Calculated properties

| formula | space group | system | functional | remark | formation energy [eV/atom] |
|---|---|---|---|---|---|
| Cr2Co | I4/mmm | - | GGA-PBEsol | - | 0.07 |
| Co5Hf4Y | P4/mmm, tetragonal | - | r²SCAN | - | -0.37 |
| Cd8MgS2Se4SnTe4 | P2/m, monoclinic | - | MS-B86bl | doubtful: it includes the strain energy of another functional's geometry | -0.41 |
| NbS2 | P-6m2, hexagonal | nanosheet, 1L | HSE06+D3(BJ) | doubtful: it includes the strain energy of another functional's geometry | -1.10 |
| CTiZr | C2/m, monoclinic | - | r²SCAN | - | -0.75 |
| Cs3RbPb4Br12 | Im-3m | - | GGA-PBEsol | - | -1.39 |
| Sc8PdCu2 | C2/m | - | PET-MAD-S 1.6 (machine-learned potential) | - | -0.28 |
| Ag3BiCd2O6 | C2/m, monoclinic | - | r²SCAN | - | -0.81 |
| Co3Cu | P-6m2, hexagonal | - | MS-B86bl | doubtful: it includes the strain energy of another functional's geometry | 0.06 |
| GeMnNi4 | C2/m, monoclinic | - | r²SCAN | - | -0.19 |
| perovskite CaNbO3 | - | - | HSE | doubtful: it includes the strain energy of another functional's geometry | -2.84 |
| BaCd2Cs2S4 | C2/m, monoclinic | - | GGA-PBEsol | - | -1.20 |